DFT results

HSE06@PBE gives rutile-type zirconia (space group P42/mnm, #136) a theoretical largest eigenvalue gap in the neighborhood of the Fermi level of 5.605 eV and a theoretical gap between the highest occupied and lowest unoccupied levels of 5.605 eV. Measurements on ZrO2 (phase not stated) find a band gap of 5.8 eV (gate oxide).